| Formula | Symmetry | System | Functional | Remark | γ_surf [J/m2] |
|---|---|---|---|---|---|
| BaPdAs | P-6m2 | (11-20)-oriented surface, 8.6 Å thick | rev-vdW-DF2 | - | 0.91 |
| Sr5Se4Te | I4/m | (001) surface, 6.3 Å film | BEEF-vdW | doubtful: it includes the strain energy of another functional's geometry | 0.37 |
| IrRhZnSn | F-43m | (110)-oriented surface, 8.8 Å thick | HSE06 hybrid DFT | doubtful: it includes the strain energy of another functional's geometry | 1.36 |
| ThS2 | Fm-3m | (311) surface, 11.9 Å film | DFT (PBEsol) | - | 1.05 |
| Pt5P2 | C2/c | (001) surface, 11.0 Å film | r2SCAN+SOC | doubtful: it includes the strain energy of another functional's geometry | 1.63 |
| Ag4Cu | C2/c | (110)-oriented surface, 8.7 Å thick | PET-MAD-S 1.6 (machine-learned potential) | - | 1.13 |
| Ti4MoC4 | I4/m | (001)-oriented surface, 6.5 Å thick | DFT (PBEsol) | - | 1.92 |
| Ir2Pt | P-3m1 | (0001)-oriented surface, 6.7 Å thick | r2SCAN meta-GGA | - | 2.82 |
| RhPt3 | I4/mmm | (100)-oriented surface, 9.7 Å thick | MACE-MPA-0 (machine-learned potential) | - | 2.06 |
| MoNi5 | Cmmm | (100)-oriented surface, 7.1 Å thick | DFT (PBEsol) | - | 2.78 |
| Ca2Ti2SnO8 | C2/m | (110)-oriented surface, 5.3 Å thick | vdW-DF2 | doubtful: it includes the strain energy of another functional's geometry | 0.80 |
| CuGePS | R3m | (11-20)-oriented surface, 5.6 Å thick | SevenNet-l3i5 (machine-learned potential) | - | 0.49 |